| crystal | functional | remark | result | observed |
|---|---|---|---|---|
| TiAl(101) on Al2O3(100) (β-gallia structure) | r²SCAN+rVV10 | this method failed a lab check: a work of adhesion's change between two substrates | work of separation 0.82 J/m2; work of adhesion (capped at twice the metal surface energy) 0.82 J/m2; Young–Dupré contact angle 127 deg | - |
| Ni(111) bonded to TiO2(001) (anatase structure) | r²SCAN+rVV10 | this method failed a lab check: a work of adhesion's change between two substrates | work of separation 1.53 J/m2; work of adhesion (capped at twice the metal surface energy) 1.53 J/m2; Young–Dupré contact angle 112 deg | Ni on TiO2: work of adhesion 1.76 J/m² (liquid metal, sessile drop) |
| Au(111) bonded to LaOBr(001) (matlockite type) | r²SCAN+rVV10 | this method failed a lab check: a work of adhesion's change between two substrates | work of separation 0.38 J/m2; work of adhesion (capped at twice the metal surface energy) 0.38 J/m2; Young–Dupré contact angle 133 deg | - |
| zircon-type NbBO4(100) covered by tetragonal AlGaAs2(100) [zincblende (110)] | r²SCAN+rVV10 | - | work of separation 1.56 J/m2; closest atomic contact across the interface 1.79 Å; interface dipole potential -0.06 eV | - |
| Pt(001) bonded to TiSi2(001) (C49 structure) | r²SCAN+rVV10 | this method failed its lab check | work of separation 5.10 J/m2; work of adhesion (capped at twice the metal surface energy) 5.00 J/m2; Young–Dupré contact angle 0 deg | - |
| Pm-3m YAg(110) on Fm-3m Co2FeAl(110) | r²SCAN+rVV10 | - | work of separation 2.94 J/m2; closest atomic contact across the interface 2.52 Å; contact potential difference Φ(YAg) − Φ(Co2FeAl) -1.41 eV | - |
| P4/mmm MnPt(001) on Aem2 Bi2TeO5(100) | r²SCAN+rVV10 | this method failed a lab check: work of separation | work of separation 1.99 J/m2 | - |
| Pd(111) bonded to SrO(110) (rock salt type) | r²SCAN+rVV10 | this method failed a lab check: a work of adhesion's change between two substrates | work of separation 1.56 J/m2; work of adhesion (capped at twice the metal surface energy) 1.56 J/m2; Young–Dupré contact angle 100 deg | - |
| Mo(110) bonded to Y2O3(110) (bixbyite type) | r²SCAN+rVV10 | this method failed a lab check: a work of adhesion's change between two substrates | work of separation 1.47 J/m2; work of adhesion (capped at twice the metal surface energy) 1.47 J/m2; Young–Dupré contact angle 124 deg | - |
| Cd(0001) bonded to Sc2O3(110) (bixbyite type) | r²SCAN+rVV10 | this method failed a lab check: a work of adhesion's change between two substrates | work of separation 0.71 J/m2; work of adhesion (capped at twice the metal surface energy) 0.71 J/m2; Young–Dupré contact angle 57 deg | - |
| trigonal TiSe2(0001) covered by rhombohedral PdCoO2(01-12) | r²SCAN+rVV10 | - | work of separation 0.74 J/m2; closest atomic contact across the interface 2.56 Å; contact potential difference Φ(PdCoO2) − Φ(TiSe2) -0.50 eV | - |
| cubic antiperovskite Sr3BiN(110) covered by tetragonal FePt(100) | r²SCAN+rVV10 | this method failed a lab check: work of separation | work of separation 1.63 J/m2 | - |